First-principles data

- Si(110), each top Si atom capped by one H, after adsorption of 6.4 H nm⁻², removal of one surface atom as SiH4(g), 1.25 nm² cell: r2SCAN+rVV10 (remark: not checked against measurements; a rebuilt layer, which a real surface needn't reach; an upper bound) removal energy at the easiest site found, with any ligands taken from the surface 2.13 eV
- bare NiSi(010), in the setting Pnma, whose b is the shortest axis, C atom (bonded to 2 C and O, and to Ni of the surface) of intact adsorbed hexafluoroacetylacetone (enol), coverage 0.89 per nm²: r2SCAN ΔSCF on r2SCAN+rVV10 geometries (remark: its lab check passed, but had no case like this; the thin slab distorts; the surface is metastable, as it has a lower form) C 1s core-level binding energy (CLBE, Fermi-level reference, aligned to one measured peak) 286.20 eV
- OH-terminated amorphous Al2O3 (7.2 OH nm⁻²), inhibitor layer of phenol (bound by phenol + OH* → C6H5O* + H2O), 1.11 nm² cell, 0.9 molecules per nm²: r2SCAN+rVV10 (remark: one patch of a glass that a learned potential made; the slab has a lower form) highest occupied state of the slab referenced to the vacuum level -5.61 eV, conduction-band edge of the slab with respect to the vacuum level -2.36 eV
- pair of neutral Be and Lu atoms in vacuum, lowest electronic state found, relative to the separate atoms: scalar-relativistic CCSD(T) (remark: not checked against measurements) interaction energy at a separation of 0.15 Å 8510.0 eV, interaction energy at a separation of 0.2 Å 4699.0 eV, interaction energy at a separation of 0.25 Å 2838.2 eV, interaction energy at a separation of 0.3 Å 1842.1 eV, interaction energy at a separation of 0.35 Å 1253.3 eV, interaction energy at a separation of 0.4 Å 876.0 eV